Task: estimate the PET-OMAD-S (machine-learned potential) result for a neutral N vacancy (site 3 of 3) in YSc$_5$N$_6$ (space group P$\bar{3}$m1) (36-atom simulation cell, with respect to the elemental phases).
Answer: ΔE$_f$ 3.53 eV

Q: What does HSE06 give for an InAlP$_2$(100) slab (space group Pmn2$_1$) (film thickness 6.0 Å)?
A: The conduction band minimum below the vacuum level is 4.08 eV.

Task: estimate the PET-OMAD-S+D3(BJ) (machine-learned potential) result for Bi4Sb4Se5STe6 (space group Pm).
Answer: heat of formation -0.27 eV atom⁻¹

Q: What does PBE+D3(BJ) give for S2Se2VW (space group P-6m2, no. 187) (remark: doubtful: the average over energy may be far from the value at the Fermi level itself, and can even change the other way)?
A: The density of states N(E) averaged over approximately E$_F$ ± 0.4 eV is 0.388 states/eV per atom.

Q: What does EAM (force field) give for L10 PdPt (space group P4/mmm)?
A: The volume per atom is 14.7 Å³ per atom.

Q: What does LDA give for neutral Ti on the Zr site in ZrTiN$_2$ (space group R$\bar{3}$m) (28-atom simulation cell, with respect to the elemental phases) (remark: doubtful: it includes the strain energy of another functional's geometry)?
A: The ΔE$_f$ is 0.28 eV.

Task: estimate the PBEsol result for a GeSiO$_4$(110) slab (space group C222$_1$) (film thickness 10.0 Å).
Answer: calculated energy gap 3.60 eV

Task: estimate the PBEsol result for a TiVO$_4$(010) slab (space group Cmmm) (film thickness 13.0 Å).
Answer: γ$_{surf}$ 0.40 J/m²

Q: What does PBE+D3(BJ) give for WS$_2$ (space group P6$_3$/mmc) (ε$_{biaxial}$ = -1.5%, strain plane (0001))?
A: The unit cell dimension a is 3.106 Å and the c-axis lattice parameter is 12.19 Å.
As measured, unstrained WS2 (tungstenite, P63/mmc) has a = 3.18 Å.

Q: What does vdW-DF-cx give for the (100) surface plane of TiO$_2$(B) (film thickness 5.8 Å) (remark: doubtful: a label or description may not fit the structure that was computed)?
A: The conduction band minimum below the vacuum level is 4.05 eV.
Experimentally, TiO2 (rutile, P42/mnm) has an electron affinity of 3.9 eV (approximate).

Q: What does PBE+D3 give for a neutral H interstitial in Cs$_5$RbCl$_6$ (space group P$\bar{3}$m1) (36 atoms/cell)?
A: The net magnetic moment of the simulation cell (spin only) is 1 Bohr magnetons and the max. atomic spin moment m$_s$ is 0.830 Bohr magnetons.

Q: What does PBEsol give for HfZrCN (space group P3m1) (remark: without LO-TO splitting)?
A: The highest Γ-point phonon frequency is 702 1/cm.